According to DFT (LDA), the (11-20) surface plane of CoIrRu [P3m1] (3.9-Å-thick slab) has a surface energy of 3.31 J/m².
At the revPBE level, the (0001) surface plane of alpha-quartz O2Si (9.1-Å-thick slab) (remark: doubtful: it includes the strain energy of another functional's geometry) shows a surface energy of 2.11 J/m². In the lab, O2Si (quartz, P3121) shows a mean surface energy of 0.78 J/m² (powder).
At the DFT-PBE level, the (1 1 0) surface plane of cubic BP (6.4-Å-thick slab) shows a surface energy of 1.94 J/m².
At the PET-MAD-S 1.6 (machine-learned potential) level, the (11-20) surface plane of ordered In0.5Al0.5P0.5Sb0.5 [P3m1] (4.3-Å-thick slab) shows a surface energy of 0.36 J/m².
According to DFT-PBE, the (11-20) surface plane of MgN2Sn [R3m] (6.7-Å-thick slab) (remark: doubtful: it includes the strain energy of another functional's geometry) has a surface energy of 1.41 J/m².
At the DFT-PBE level, the (10-10) surface plane of ordered Hf0.5Ti0.5C [R-3m] (3.7-Å-thick slab) shows a surface energy of 2.82 J/m².
According to SevenNet-0+D3(BJ) (machine-learned potential), the (11-20) surface plane of AlCdInO4 [R3m] (5.0-Å-thick slab) has a surface energy of 1.13 J/m².
At the PET-OMat-S (machine-learned potential) level, the (1 0 1) surface plane of BNi2 [I4/mcm] (8.0-Å-thick slab) shows a surface energy of 2.27 J/m².
According to DFT-PBEsol, the (1 0 0) surface plane of AlCoRu [I4mm] (5.7-Å-thick slab) has a surface energy of 2.67 J/m².
According to DFT-PBE, the (1 1 0) surface plane of Na2OSe [P4/mmm] (6.2-Å-thick slab) has a surface energy of 0.28 J/m².
According to DFT-r2SCAN, the (11-20) surface plane of Al4Ti [R-3m] (5.9-Å-thick slab) has a surface energy of 1.24 J/m².
At the PET-MAD-S 1.6 (machine-learned potential) level, the (0 1 0) surface plane of O5TaV [P21/m] (5.6-Å-thick slab) shows a surface energy of 0.57 J/m².
According to DFT (LDA), the (11-20) surface plane of ordered In0.6Ga0.4P0.4As0.6 [R3m] (4.1-Å-thick slab) (remark: doubtful: it includes the strain energy of another functional's geometry) has a surface energy of 0.61 J/m².
At the DFT (LDA) level, the (1 0 0) surface plane of TaV [Cmmm] (9.6-Å-thick slab) (remark: doubtful: it includes the strain energy of another functional's geometry) shows a surface energy of 2.69 J/m².
According to DFT-PBE, the (100) surface of ZrLiSiAs [P4/nmm] (5.4 Å film) (remark: doubtful: it includes the strain energy of another functional's geometry) has a surface energy of 1.74 J/m².
According to PET-OMat-S (machine-learned potential), the (0 0 1) surface plane of B2CoNi [P21/m] (10.7-Å-thick slab) has a surface energy of 2.10 J/m².